Calculations on a Ta3W2Mo2(001) slab (space group P-1) (11.9 Å thick) with rev-vdW-DF2 yield a density of states within about 0.2 eV of the Fermi energy of 0.742 states/eV per atom.

Calculations on a film, in (100) orientation, of Pd8SbTe2 (thickness ≈ 7 Å, indices referred to the ordered cell) with DFT (r2SCAN) yield a density of states within about 0.2 eV of the Fermi energy of 0.356 states/eV per atom.

With GAM, we obtain for a film, in (010) orientation, of ZrTaC2 (~9 Å thick, outermost Ta replaced by Mo) a density of states within about 0.2 eV of the Fermi energy of 0.340 states/eV per atom.

With MS0, we obtain for a NbCoAl(010) slab (space group Pnma) (3.9 Å thick) a density of states within about 0.2 eV of the Fermi energy of 0.714 states/eV per atom.

Calculations on Pd2CuSn4 (space group R-3m) with HSEsol yield a density of states within about 0.2 eV of the Fermi energy of 0.309 states/eV per atom.

With r2SCAN+D4, we obtain for a La2Cu2Ga(101) slab (space group P4/mbm) (7.0 Å thick) a density of states within about 0.2 eV of the Fermi energy of 0.706 states/eV per atom.

With hybrid DFT (HSE06), we obtain for a V8Cr(100) slab (space group I4/mmm) (13.3 Å thick) a density of states within about 0.2 eV of the Fermi energy of 0.784 states/eV per atom.

With DFT (r2SCAN), we obtain for a Fe2Co2Ni(110) slab (space group I4mm) (6.9 Å thick) a density of states within about 0.2 eV of the Fermi energy of 0.748 states/eV per atom, a spin polarization near the Fermi level of -56.59 % and a largest local magnetic moment (spin contribution) of 3.183 μB.

Calculations on LaScPd2Ga2 (space group P-3m1) with r2SCAN+SOC yield a density of states within about 0.2 eV of the Fermi energy of 0.685 states/eV per atom.

With r2SCAN+SOC, we obtain for a Hf2CSe(11-20) slab (space group R3m) (10.1 Å thick) a density of states within about 0.2 eV of the Fermi energy of 0.320 states/eV per atom.

Calculations on BaPdAgZn (space group R3m) with r2SCAN+D3(BJ)-ATM yield a density of states within about 0.2 eV of the Fermi energy of 0.374 states/eV per atom and a ⟨vF⟩ of 5.962 10⁵ m/s.

Calculations on a NbRuP(001) slab (space group Pnma) (3.6 Å thick) with DFT (LDA) yield a density of states within about 0.2 eV of the Fermi energy of 1.056 states/eV per atom.

Calculations on a CaRuCoSi2(100) slab (space group I-4m2) (10.0 Å thick) with MS-B86bl yield a density of states within about 0.2 eV of the Fermi energy of 0.587 states/eV per atom.

Calculations on an IrPdSi2(110) slab (space group P2_1/m) (8.8 Å thick) with OFR2 yield a density of states within about 0.2 eV of the Fermi energy of 0.434 states/eV per atom.

Calculations on HoAu2Si2 (space group I4/mmm) with DFT (PBEsol) yield a density of states within about 0.2 eV of the Fermi energy of 1.274 states/eV per atom, a spin polarization near the Fermi level of -79.84 % and a largest local magnetic moment (spin contribution) of 3.565 μB.

Calculations on a HfGe(001) slab (space group Fm-3m) (16.1 Å thick) with r2SCAN+SOC yield a density of states within about 0.2 eV of the Fermi energy of 0.191 states/eV per atom.

Calculations on a BaAsF(001) slab (space group Cmcm) (10.7 Å thick) with MS-PBEl yield a density of states within about 0.2 eV of the Fermi energy of 0.169 states/eV per atom.

Calculations on a Ta6Zn7(10-11) slab (space group R-3m) (4.3 Å thick) with DFT (r2SCAN) yield a density of states within about 0.2 eV of the Fermi energy of 0.780 states/eV per atom.

With hybrid DFT (HSE06), we obtain for MgPd3Cu2 (space group P-3m1) a density of states within about 0.2 eV of the Fermi energy of 0.157 states/eV per atom.

With r2SCAN+D3(BJ), we obtain for the (001) surface of Ca2W2N5 (space group C2/m) (5.7 Å film) a density of states within about 0.2 eV of the Fermi energy of 0.312 states/eV per atom.

Calculations on Rh8Co (space group I4/mmm) with HISS (remark: not the ground state) yield a density of states within about 0.2 eV of the Fermi energy of 0.662 states/eV per atom, a spin polarization near the Fermi level of -20.12 % and a largest local magnetic moment (spin contribution) of 2.447 μB.

With DFT (r2SCAN), we obtain for a RhCo(100) slab (space group I4_1/amd) (3.6 Å thick) a density of states within about 0.2 eV of the Fermi energy of 0.883 states/eV per atom, a spin polarization near the Fermi level of -52.24 % and a largest local magnetic moment (spin contribution) of 2.210 μB.

With hybrid DFT (HSE06), we obtain for a TaNbSn(100) slab (space group I4mm) (3.5 Å thick) (remark: doubtful) a density of states within about 0.2 eV of the Fermi energy of 0.413 states/eV per atom.

Calculations on the (110) surface of RhCo4Ga5 (space group P4/mmm) (6.1 Å film) with HISS yield a density of states within about 0.2 eV of the Fermi energy of 0.171 states/eV per atom and a largest local magnetic moment (spin contribution) of 1.820 μB.